Simulation summary

crystal & symmetry & system & functional & remark & result & measured \\
\hline
rhombohedral ordered Sn$_{0.125}$Si$_{0.375}$Ge$_{0.5}$ & R3m & ε$_{biax}$ = -1.5% in the (0001) plane & GFN1-xTB (tight binding) & - & average DOS within approximately ±0.2 eV of the Fermi level 0.075 states/eV per atom; E$_{strained}$ − E$_{unstrained}$ 4.898 meV atom⁻¹; mean biaxial stress (tension positive) -2.087 GPa & - \\
TaOTe & Pmn21 & at 7.5 GPa & GGA-PBEsol & - & average DOS within approximately ±0.2 eV of the Fermi level 0.569 states/eV per atom & - \\
rhombohedral RuV$_2$CoO$_6$ & R3 & ε$_{biax}$ = +1% in the (0001) plane & r²SCAN & doubtful: the run may have ended in a false, metastable or unconverged electronic or spin state & average DOS within approximately ±0.2 eV of the Fermi level 0.732 states/eV per atom; spin polarization near E$_F$ 31.63 %; maximum atom-resolved spin moment 1.719 Bohr magnetons; E$_{strained}$ − E$_{unstrained}$ 25.75 meV atom⁻¹; mean biaxial stress (tension positive) 3.143 GPa & - \\
HfN & P63/mmc & - & WC & - & average DOS within approximately ±0.2 eV of the Fermi level 0.261 states/eV per atom & - \\
rock-salt zirconium(III) nitride & - & - & GGA-PBE & - & average DOS within approximately ±0.2 eV of the Fermi level 0.338 states/eV per atom; mean magnitude of the group velocity on the Fermi surface 10.10 10⁵ m/s & - \\
cubic RhMn$_3$N & Pm$\bar{3}$m & under 6 GPa & GGA-PBE & - & average DOS within approximately ±0.2 eV of the Fermi level 1.337 states/eV per atom & - \\
tetragonal SiGa & I$\bar{4}$m2 & - & WC & - & average DOS within approximately ±0.2 eV of the Fermi level 0.428 states/eV per atom; mean magnitude of the group velocity on the Fermi surface 11.70 10⁵ m/s & - \\
cubic AlMn$_2$Nb & Fm$\bar{3}$m & fixed VMn$_2$Al cell & PW91 & - & average DOS within approximately ±0.2 eV of the Fermi level 0.739 states/eV per atom; mean magnitude of the group velocity on the Fermi surface 2.536 10⁵ m/s; spin polarization near E$_F$ -83.87 %; maximum atom-resolved spin moment 1.074 Bohr magnetons & - \\
PtNiGeSi & Pm & - & SCAN & - & average DOS within approximately ±0.2 eV of the Fermi level 0.346 states/eV per atom & - \\
rhombohedral GaInNSb & R3m & uniaxially strained by -0.8% along [0001] & r²SCAN & - & average DOS within approximately ±0.2 eV of the Fermi level 0.182 states/eV per atom & - \\
Mn2TlP3 & P-6m2 & at 9 GPa & GGA-PBEsol & - & average DOS within approximately ±0.2 eV of the Fermi level 0.689 states/eV per atom; spin polarization near E$_F$ 47.09 %; maximum atom-resolved spin moment 0.949 Bohr magnetons & - \\
ZrNbN2 & P-6m2 & -0.5% biaxial strain in the (0001) plane & WC+SOC & - & average DOS within approximately ±0.2 eV of the Fermi level 0.361 states/eV per atom; mean magnitude of the group velocity on the Fermi surface 4.366 10⁵ m/s & - \\
orthorhombic MnZr$_3$Hf$_4$ & Pmm2 & - & GGA-PBE & - & average DOS within approximately ±0.2 eV of the Fermi level 0.993 states/eV per atom; spin polarization near E$_F$ 9.64 %; maximum atom-resolved spin moment 3.273 Bohr magnetons & - \\
Cu₂ThH₂ & P6/mmm & - & DFT-LDA & - & average DOS within approximately ±0.2 eV of the Fermi level 0.497 states/eV per atom & - \\
WVS₂Se₂ & - & two-dimensional structure & GGA-PBEsol & - & average DOS within approximately ±0.2 eV of the Fermi level 0.589 states/eV per atom & - \\
Ta2F & Fmmm & - & LAK & - & average DOS within approximately ±0.2 eV of the Fermi level 0.601 states/eV per atom; mean magnitude of the group velocity on the Fermi surface 4.900 10⁵ m/s & - \\
trigonal BiSnCuIn & P3m1 & - & GGA-PBEsol & - & average DOS within approximately ±0.2 eV of the Fermi level 0.502 states/eV per atom & - \\
hexagonal WTaO$_4$ & P$\bar{6}$m2 & ε$_{biax}$ = +0.75% in the (0001) plane & r²SCAN+SOC & - & average DOS within approximately ±0.2 eV of the Fermi level 0.471 states/eV per atom & - \\
cubic SnCuAg$_2$ & Fm$\bar{3}$m & - & GGA-PBEsol & - & average DOS within approximately ±0.2 eV of the Fermi level 0.215 states/eV per atom; mean magnitude of the group velocity on the Fermi surface 11.92 10⁵ m/s & - \\
CaPd2As2 & I4/mmm & -4.5% biaxial strain in the (001) plane & r²SCAN & - & average DOS within approximately ±0.2 eV of the Fermi level 0.455 states/eV per atom; mean biaxial stress (tension positive) -5.680 GPa & - \\
rhombohedral ordered InP$_{0.5}$Sb$_{0.5}$ & R3m & fixed In$_2$AsSb cell & DFT-LDA & - & average DOS within approximately ±0.2 eV of the Fermi level 0.059 states/eV per atom & - \\
cubic SnAuMg & F$\bar{4}$3m & fixed MgCuSn cell & DFT-LDA & - & average DOS within approximately ±0.2 eV of the Fermi level 0.301 states/eV per atom; mean magnitude of the group velocity on the Fermi surface 11.01 10⁵ m/s & - \\
tetragonal InCuPb$_2$ & P4/mmm & fixed Pt$_2$CuIn cell & vdW-DF-C09 & - & average DOS within approximately ±0.2 eV of the Fermi level 0.292 states/eV per atom; mean magnitude of the group velocity on the Fermi surface 12.59 10⁵ m/s & - \\
trigonal HgLiB$_2$C$_2$ & P$\bar{3}$m1 & under 8 GPa & PBE+D4 & - & average DOS within approximately ±0.2 eV of the Fermi level 0.241 states/eV per atom & - \\
trigonal SnZrTe$_4$ & P$\bar{3}$m1 & ε$_{biax}$ = +0.5% in the (0001) plane & vdW-DF-cx & - & average DOS within approximately ±0.2 eV of the Fermi level 0.326 states/eV per atom & - \\
NiPdSi2 & P21 & +1.5% biaxial strain in the (100) plane & r²SCAN & - & average DOS within approximately ±0.2 eV of the Fermi level 0.245 states/eV per atom; E$_{strained}$ − E$_{unstrained}$ 2.643 meV atom⁻¹; mean biaxial stress (tension positive) 2.153 GPa & - \\
monoclinic Mo$_2$WTa & P2/m & ε$_{biax}$ = -2% in the (001) plane & r²SCAN & - & average DOS within approximately ±0.2 eV of the Fermi level 0.397 states/eV per atom; mean magnitude of the group velocity on the Fermi surface 7.731 10⁵ m/s; E$_{strained}$ − E$_{unstrained}$ 18.70 meV atom⁻¹; mean biaxial stress (tension positive) -9.146 GPa & - \\
hexagonal RuZrSi & P$\bar{6}$2m & (11$\bar{2}$0) in-plane biaxial strain of +3%, no out-of-plane cell relaxation & AM05 & - & average DOS within approximately ±0.2 eV of the Fermi level 0.471 states/eV per atom & - \\
fluorite-type cobalt disilicide & Fm$\bar{3}$m & - & AM05 & - & average DOS within approximately ±0.2 eV of the Fermi level 0.337 states/eV per atom; mean magnitude of the group velocity on the Fermi surface 7.621 10⁵ m/s & - \\
hexagonal GaV$_2$N & P6$_3$/mmc & uniaxially strained by +2% along [0001] & AM05 & - & average DOS within approximately ±0.2 eV of the Fermi level 0.797 states/eV per atom & - \\
nickel & - & - & GGA-PBE & - & average DOS within approximately ±0.2 eV of the Fermi level 1.604 states/eV per atom; mean magnitude of the group velocity on the Fermi surface 2.925 10⁵ m/s; spin polarization near E$_F$ -79.03 %; maximum atom-resolved spin moment 0.651 Bohr magnetons; isotropic shear modulus μ (Hill approximation) 93.05 GPa; E$_{VRH}$ 240.4 GPa & ordered moment = 0.6 μB (fcc, for Ni, 0 K, neutron diffraction), shear modulus = 80 GPa, Young's modulus = 200 GPa (fcc) \\
monoclinic SnCu$_2$Ag & Pm & - & r²SCAN & - & average DOS within approximately ±0.2 eV of the Fermi level 0.233 states/eV per atom & - \\